Calculated properties

ferroelectric orthorhombic HfO$_2$, Si–Mg complex (Si$_{Hf}$–Mg$_{Hf}$), charge -3, spin 1/2, about C1 symmetry, nucleus: Si with 3 O at 1.67 to 1.70 Å, part of the defect and with the most spin
functional: DD-PBE0 on HSE06 geometries
remark: the electron may be partly the host's own; the isotropic part lacks core polarization
Fermi-contact hyperfine coupling a for silicon-29: -1597 MHz
anisotropic ²⁹Si hyperfine constant b (A∥ = a + 2b): -59.8 MHz

β-Si$_3$N$_4$, Mg–C complex (Mg$_{Si}$–C$_{N}$), charge 0, spin 1/2, on the N site with 3 Si at a mean 1.73 Å, about C1 symmetry, nucleus: Si with 3 N at 1.71 to 1.73 Å and 1 C at 1.91 Å, 1.91 Å from the atom with the most spin, the higher in isotropic coupling's size of 2 such
functional: PBEsol on HSE06 geometries
remark: the isotropic part lacks core polarization
Fermi-contact hyperfine coupling a for silicon-29: 24.2 MHz
anisotropic ²⁹Si hyperfine constant b (A∥ = a + 2b): -1.72 MHz

Si, Zn–Te complex (Zn$_{Si}$–Te$_{Si}$), charge +1, spin 1/2, about Cs symmetry, nucleus: Si with 4 Si at 2.36 to 2.37 Å, 3.8 Å from the atom with the most spin, mean of 2 alike
functional: HSE06
remark: probably depends on the cell's size; the isotropic part lacks core polarization
Fermi-contact hyperfine coupling a for silicon-29: -7.40 MHz
anisotropic ²⁹Si hyperfine constant b (A∥ = a + 2b): -4.33 MHz

alpha-quartz SiO$_2$ (P3$_2$21), Na–Zr complex (Na$_{i}$–Zr$_{Si}$), charge 0, spin 1/2, about C1 symmetry, nucleus: Si with 4 O at 1.58 to 1.63 Å, 3.32 Å from the atom with the most spin
functional: PBEsol on HSE06 geometries
remark: this charge is never the stable one; the isotropic part lacks core polarization
Fermi-contact hyperfine coupling a for silicon-29: -1.99 MHz
anisotropic ²⁹Si hyperfine constant b (A∥ = a + 2b): -0.63 MHz

4H-SiC, vanadium substituting for Si next to Cl substituting for C, 4H polytype, charge +3, spin 1/2, on the quasi-cubic site of C and the quasi-cubic site of Si, about Cs symmetry, nucleus: Si with 4 C at 1.87 to 1.90 Å, 3.21 Å from the atom with the most spin, mean of 2 alike
functional: DD-PBE0 on HSE06 geometries
remark: the isotropic part lacks core polarization
Fermi-contact hyperfine coupling a for silicon-29: -8.24 MHz
anisotropic ²⁹Si hyperfine constant b (A∥ = a + 2b): -0.60 MHz

zinc-blende SiGe, vanadium interstitial defect, an ordered alloy, charge 0, spin 1/2, about C3v symmetry, nucleus: Si with 4 Ge at 2.40 Å, 8.21 Å from the atom with the most spin, mean of 6 alike
functional: r2SCAN on HSE06 geometries
remark: the ground state is unsure; the isotropic part lacks core polarization
Fermi-contact hyperfine coupling a for silicon-29: 5.05 MHz
anisotropic ²⁹Si hyperfine constant b (A∥ = a + 2b): 0.14 MHz

HfSiO4 (I41/amd), Si on Hf's site next to Si on Hf's site, charge +2, spin 1, about C1 symmetry, nucleus: Si with 4 O at 1.60 to 1.71 Å, part of the defect, 7.06 Å from the atom with the most spin
functional: r2SCAN on HSE06 geometries
remark: the isotropic part lacks core polarization
Fermi-contact hyperfine coupling a for silicon-29: -0.01 MHz
anisotropic ²⁹Si hyperfine constant b (A∥ = a + 2b): -0.05 MHz

Si2N2O (Cmc21), Cr on Si's site, charge +1, spin 1/2, about C1 symmetry, nucleus: Si with 1 O at 1.61 Å and 3 N at 1.71 to 1.75 Å, 3.12 Å from the atom with the most spin
functional: DD-PBE0 on HSE06 geometries
remark: the isotropic part lacks core polarization
Fermi-contact hyperfine coupling a for silicon-29: -21.3 MHz
anisotropic ²⁹Si hyperfine constant b (A∥ = a + 2b): -1.69 MHz

bixbyite In$_2$O$_3$ (Ia$\bar{3}$), Si–Mo complex (Si$_{In}$–Mo$_{In}$), charge +2, spin 1, on the In site with 6 O at a mean 2.19 Å and the In site with 6 O at a mean 2.19 Å, about C1 symmetry, nucleus: Si with 4 O at 1.68 to 1.70 Å, part of the defect, 3.38 Å from the atom with the most spin
functional: DD-PBE0 on HSE06 geometries
remark: the isotropic part lacks core polarization
Fermi-contact hyperfine coupling a for silicon-29: -2.35 MHz
anisotropic ²⁹Si hyperfine constant b (A∥ = a + 2b): -0.43 MHz

zircon-type ZrSiO$_4$, P substituting for Si, charge -2, spin 1/2, about C1 symmetry, nucleus: Si with 4 O at 1.66 to 1.74 Å and 1 P at 2.45 Å, 2.45 Å from the atom with the most spin
functional: r2SCAN on HSE06 geometries
remark: this charge is never the stable one; the isotropic part lacks core polarization
Fermi-contact hyperfine coupling a for silicon-29: -39.4 MHz
anisotropic ²⁹Si hyperfine constant b (A∥ = a + 2b): -4.30 MHz